Calculated properties

interstitial hydrogen in amorphous tin zinc oxide (Sn:Zn = 1:2), q = +1, hydroxyl, r(O–Zn) = 1.92 Å, r(O–Sn) = 2.01 Å, r(H···O) = 1.53 Å for the next-nearest O
functional: r2SCAN meta-GGA
remark: a learned potential made the glass; this method's wavenumbers just missed their lab check
O-H stretching mode frequency (harmonic): 2525 cm⁻¹
d(O–H): 1.027 Å
q_Bader(H): 0.65 e

thermal ALD of IrAl on Al/Ir-terminated IrAl(110) from Ir(Me-amd)(CO)2, then AlI3, then H2, doses: 10 Pa for 2 s then 100 Pa for 10 s then 100 Pa for 10 s, with 5 s purges, Me-amd: N,N'-dimethylacetamidinate
functional: a mean-field microkinetic model on r2SCAN+rVV10//rev-vdW-DF2 (worse than guessing on published processes)
remark: this model missed its lab check; growth from the precursor alone may be false; the precursor already loosens a ligand as it lands; the model has no sink for the precursor's carbon, so any that stays limits growth; unlimited, CVD-like growth from an endless supply of gas, with solid AlN favoured
net Al loading per cycle at T = 200 °C: 6.4 atoms/nm²
net Ir loading per cycle at T = 200 °C: 6.4 atoms/nm²

diamond(100)(2×1) with each dimer atom capped by one H, etch step (*C)2(*CH)CH + H(g) → (*C)2CH2 + *CH• (H• breaking the C-C dimer bond), 1.01 nm² surface cell
functional: rev-vdW-DF2//r2SCAN+rVV10
remark: not checked against measurements
adsorption energy E_ads prior to reaction, with negative values for exothermic adsorption: -0.10 eV
energy change from the separated reactants to the product: -0.72 eV

reaction Mo(N(CH3)2)4* → Mo(CH3NCH2)(N(CH3)2)3* + H* on Mo(321) precovered with 3.0 N(CH3)2 per nm², surface cell area 1.67 nm²
functional: harmonic transition-state theory on r2SCAN+rVV10//rev-vdW-DF2
remark: the same calculation in rev-vdW-DF2 missed its lab check on clean surfaces' barriers; may be too fast, as any rise to the separated fragments isn't counted
lg(k_fwd/s⁻¹) at 200 °C: 8.7
lg(k_fwd/s⁻¹) at 300 °C: 9.4
lg(k_fwd/s⁻¹) at 400 °C: 9.9
log10 of the unblocked reaction probability per gas-surface encounter at 300 °C (no blocking by the layer): 0.0

Zr(CH3NCH2)(N(CH3)2)3 adsorbed on Al-terminated D023-ZrAl3(110)
functional: RPBE//rev-vdW-DF2
remark: the same calculation in rev-vdW-DF2 missed its lab check
ΔEf [Zr(s), CH4(g), NH3(g), H2(g) reference]: 7.48 eV

F-covered Si(100)-p(2×1) with all dimers doubly occupied (one F per dimer Si), surface F atom (bonded to Si, and to Ta of the adsorbate; 0.2 Å above the adsorbate-free surface's top heavy atom) beside intact adsorbed Ta(NMe2)5, coverage 0.85 × 10¹⁴ cm⁻²
functional: r2SCAN ΔSCF on r2SCAN+rVV10 geometries
remark: its lab check passed, but had no case like this; at best metastable, as a reacted form is lower
binding energy Eb of the fluorine 1s level with respect to the vacuum level of the surface without adsorbates (calibrated to one measured line): 690.70 eV

the reaction SiCl4* → SiCl3* + Cl* on Ni-terminated δ-Ni2Si(100) (axes b < a < c) precovered with 15.3 Si per nm², 1.05 nm² cell
functional: RPBE//rev-vdW-DF2
remark: the reactant is unbound in this method, so this means little
energy barrier for the surface reaction from the adsorbed initial state: 0.91 eV

a-InZnO (In:Zn = 1:1), In atom (neighbours O at 2.16, 2.21, 2.23, 2.25 and 2.32 Å; H at 1.80 Å; nearest metal Zn at 2.98 Å; 1.8 Å from the defect) at interstitial H (charge -1; as H on metal; nearest metals In at 1.8 Å, In at 2.7 Å, Zn at 2.9 Å, In at 2.9 Å and Zn at 3.5 Å)
functional: HSE06 on r2SCAN geometries
remark: such values missed their lab check, which had only other elements; a learned potential made the glass; the structure isn't a minimum in HSE06; usually not the lowest form at this charge; the sign means little, as η is near 1
¹¹⁵In quadrupole coupling C_Q (eQV_zz/h): 221 MHz
asymmetry parameter η of the electric field gradient tensor: 0.94

2H-AlN, defect pair of a Li substitutional on Al and a Hf substitutional on Al, charge +1, spin 1, about Cs symmetry, nucleus: Hf with 5 N at 1.99 to 2.82 Å, part of the defect, 4.43 Å from the atom with the most spin
functional: DD-PBE0 on HSE06 geometries
spin density integrated over the atom's Voronoi cell: 0.003 electrons

elementary step CCHC* → CHC* + C* on the Si-terminated HfSi(210) slab (lattice axes b < c < a)
functional: harmonic transition-state theory on r2SCAN+rVV10//rev-vdW-DF2
remark: the same calculation in rev-vdW-DF2 missed its lab check on barriers; the surface itself rearranges
log10 of the reverse rate coefficient in s⁻¹ per surface site at 300 °C, for unit coverages of the reacting species: 2.7

Rh (space group Fm-3m, cubic), cleavage through a sheet of interstitial F in the (111) plane, Γ_F = 4.0 nm⁻² (1 per 4 primitive 2D cells), cell charge q = 0, cleaved between atomic planes spaced by 2.19 Å
functional: RPBE on rescaled r2SCAN geometries
remark: not checked against measurements; may be of another magnetic state
E_seg per F atom (bulk → relaxed cleavage surface, negative values weaken cohesion): -5.18 eV
relaxed (W_sep − W_sep,pure)/W_sep,pure: -88.2 %
ideal work of separation to form two relaxed surfaces: 0.430 J m-2

clean Ni(111), ordered monolayer of the alcohol C4H10O (R-OH → RO* + ½ H2, R = butyl), 3.85 molecules/nm², 1 per cell
functional: r2SCAN+rVV10 on rev-vdW-DF2 geometries
remark: not checked against measurements
ΔE_rxn per molecule (vs uncoated surface + gas, negative if favourable): -1.18 eV
WF of the uncoated surface: 5.01 eV

perovskite SrZrO3 supercell of 8 formula units with 1 Zr replaced by Sc and another 1 by Ta, lowest-energy arrangement found, stress-free, space group P-1, pseudocubic axes with a ≤ b ≤ c, single domain at 0 K, clamped strain
functional: DFT-LDA
remark: the same calculation in r2SCAN+rVV10 missed its lab check
lowest principal static dielectric constant: 32.1
intermediate principal static dielectric constant: 34.4
ε_static (largest eigenvalue): 35.9

cluster of 6 Co atoms on the clean rutile TiO2(110) surface, lowest-energy isomer identified, without surface reaction
functional: HSE06+D3(BJ)//r2SCAN+rVV10
remark: the same calculation in r2SCAN+rVV10 missed its lab check; another search's cluster is lower in this method; the program warned about an electronic state; depends on the slab's thickness
Eb = (E_slab + n E_atom − E_cluster/slab)/n: 2.50 eV

monoclinic ZrO2 (space group P21/c), Mg on Zr's site next to Ti on Zr's site, charge -1, spin 1/2, about C1 symmetry, nucleus: Zr with 7 O at 2.06 to 2.26 Å, 2.26 Å from the atom with the most spin
functional: HSE06 hybrid DFT
remark: this charge is never the stable one; the isotropic part is numerically unsure by about 3 MHz; the isotropic part lacks core polarization
isotropic component of the ⁹¹Zr hyperfine tensor: 11.5 MHz

TiSi (space group Pnma, orthorhombic), Ir diffusing by the vacancy mechanism, on the Ti site, paired with a V_Ti, axes b < c < a, rich limits from the pure elements or spontaneous vacancy formation, competing phases ignored
functional: PBEsol on r2SCAN geometries
remark: the same calculation in r2SCAN missed its lab check; diffusion in real samples may be far faster
Q with thermal equilibrium vacancies (Ti-rich limit): 6.22 eV
Q with thermal equilibrium vacancies (Si-rich limit): 4.51 eV

a-InZnO (In:Zn = 5:1), In atom (bonded to 6 O; to 5 O without the defect; 3.52 Å from the defect) at interstitial H (charge -1; as a hydroxyl; nearest metals Zn at 2.3 Å, Zn at 2.6 Å, In at 2.7 Å, In at 2.7 Å and In at 3.0 Å)
functional: HSE06 on r2SCAN geometries
remark: such values missed their lab check, which had only other elements; a learned potential made the glass; it may ionize in a larger cell; metals trap two of the electrons, and in HSE06 such forms are almost never as stable as charge +1; includes a lasting rearrangement of the glass
¹¹⁵In quadrupole coupling C_Q (eQV_zz/h): -237 MHz

a-InGaO (In:Ga = 2:1), In atom (bonded to 6 O; to 5 O without the defect; 2.62 Å from the defect) at an O vacancy holding two H (charge 0; as two H on metals; the missing O was bonded to 2 In and 2 Ga; nearest metals In at 1.9 Å, Ga at 2.1 Å, In at 2.1 Å, Ga at 2.9 Å and Ga at 3.4 Å)
functional: LAK on r2SCAN geometries
remark: such values missed their lab check, which had only other elements; a learned potential made the glass; includes a lasting rearrangement of the glass
¹¹⁵In quadrupole coupling C_Q (eQV_zz/h): 164 MHz

α-cristobalite SiO2 (101) with silanol number αOH = 4.9 nm⁻² (single silanols), surface O atom (bonded to H and Si, and to V of the adsorbate; 0.2 Å below the adsorbate-free surface's top heavy atom) beside the adsorbed product of the step O-VOCl2* + H → O-VOCl* + HCl (earlier: VOCl3 binds at O-H and loses Cl as HCl), coverage 0.61 × 10¹⁴ cm⁻²
functional: r2SCAN on r2SCAN+rVV10 geometries
remark: the product may have lower forms
O Bader charge (ground state): -1.44 e
final-state Bader charge of O, including the core-hole charge: -0.89 e

bare β-Mo2N(001), ordered monolayer of the phosphonic acid C8H19O3P (R-PO(OH)2 → RPO3H* + ½ H2, R = octyl), 3.69 molecules/nm², 2 per cell
functional: rev-vdW-DF2
remark: this kind of calculation missed its lab check; r2SCAN+rVV10's magnetism here may be an artefact; such changes were mostly too negative; protons moved, so the layer isn't quite the equation's product
work function shift relative to the uncoated surface: -1.19 eV

NbP (space group I4_1md, tetragonal), free-standing 0.67 nm thick (100) film, 4-atomic-layer slab, ordered O adsorption on the top side at a coverage of 2.6 × 10¹⁴ atoms/cm²
functional: PBEsol + non-self-consistent spin-orbit coupling on rescaled r2SCAN geometries
remark: functionals differ widely on its moments
density of states at the Fermi energy per conductor atom: 0.499 states/(eV atom)

ordered Hf0.5Zr0.5O2 (space group Pc, monoclinic), defect pair of an Y substitutional on Zr and a C substitutional on O, polar orthorhombic phase, Hf and Zr in alternate (001) planes, charge -1, on the O site with 2 Hf at 2.13 to 2.25 Å and 2 Zr at 2.13 to 2.26 Å, atom: Y with 7 O at 2.21 to 2.92 Å and 1 C at 2.45 Å, part of the defect
functional: r2SCAN ΔSCF
remark: such values missed their lab check, which had only other elements
Y 3d binding energy minus that of yttrium substituting for hafnium in charge state -1: 0.14 eV
Y 3d BE shift due to initial-state effects, relative to the Y-on-Hf defect at q = -1: 0.38 eV
final-state contribution to the Y 3d core-level shift relative to Y on the Hf site in charge state -1: -0.24 eV

SiH2 on Si-terminated Mo3Si(110) with 4.4 Cl atoms per nm² preadsorbed, surface cell area 1.35 nm²
functional: rev-vdW-DF2
q_Bader(ads): -0.16 e
adsorption-induced work function change: -0.16 eV
highest adsorbate normal-mode frequency (harmonic approximation): 2139 cm⁻¹

α-AlF3(01-12) at the hexacoordinated surface site, reaction AlI* + F* + SiI4(g) → AlI2* + SiFI3(g) at a top Al atom (originally bonded to 6 F), 1.92 nm² surface cell
functional: r2SCAN+rVV10
remark: not checked against measurements; a state may be metastable
reaction energy of the ligand's uptake: 0.53 eV